Task: estimate the r2SCAN result for Ti<sub>3</sub>TaRu<sub>4</sub> [I4/mmm, No. 139].
Answer: shear modulus 119 GPa, Young's modulus 307 GPa, Poisson ratio 0.29, density 10.3 g/cm³, hydrostatic bulk modulus 242 GPa and universal anisotropy index 0.27

Q: What does r²SCAN+rVV10 give for cesium sodium scandium antimonide (Cs₂NaScSb₂) [Ibam]?
A: The shear modulus is 8.9 GPa, the Young's modulus is 23.4 GPa, the Poisson ratio is 0.31, the density is 4.13 g/cm³, the hydrostatic bulk modulus is 20.2 GPa and the universal anisotropy index is 1.7.

Task: estimate the r2SCAN result for Ca<sub>7</sub>Pd<sub>2</sub>Ag<sub>2</sub> [Imm2, No. 44].
Answer: shear modulus 13.8 GPa, Young's modulus 36.5 GPa, Poisson ratio 0.32, density 3.74 g/cm³, hydrostatic bulk modulus 34.4 GPa and universal anisotropy index 0.82

Task: estimate the r²SCAN+rVV10 result for CuSnTe<sub>2</sub> [P2/m, No. 10].
Answer: shear modulus 18.0 GPa, Young's modulus 47.3 GPa, Poisson ratio 0.31, density 6.45 g/cm³, hydrostatic bulk modulus 40.4 GPa and universal anisotropy index 0.49

Q: What does r2SCAN give for ordered Mg<sub>0.5</sub>Hg<sub>0.5</sub>S [Pmc2<sub>1</sub>, No. 26]?
A: The shear modulus is 17.3 GPa, the Young's modulus is 47.3 GPa, the Poisson ratio is 0.37, the density is 4.94 g/cm³, the hydrostatic bulk modulus is 58.5 GPa and the universal anisotropy index is 0.21.

Q: What does r2SCAN give for Cu<sub>4</sub>MnTe<sub>4</sub> [I-42m, No. 121]?
A: The shear modulus is 20.9 GPa, the Young's modulus is 55.8 GPa, the Poisson ratio is 0.33, the density is 6.47 g/cm³, the hydrostatic bulk modulus is 56.3 GPa and the universal anisotropy index is 0.55.

Task: estimate the r2SCAN result for Sc<sub>4</sub>BBi<sub>2</sub> [I4/mmm, No. 139].
Answer: shear modulus 40.7 GPa, Young's modulus 102 GPa, Poisson ratio 0.25, density 6.31 g/cm³, hydrostatic bulk modulus 69.2 GPa and universal anisotropy index 1.2

Q: What does r2SCAN give for AgNO<sub>3</sub> [R3m, No. 160]?
A: The shear modulus is 6.5 GPa, the Young's modulus is 18.5 GPa, the Poisson ratio is 0.43, the density is 4.62 g/cm³, the hydrostatic bulk modulus is 38.2 GPa and the universal anisotropy index is 19.
Experimentally, AgNO3 (Pbca) has a bulk modulus of 28.8 GPa. Experimentally, AgNO3 (orthorhombic, Pbca) has a density of 4352 kg/m³ (293 K).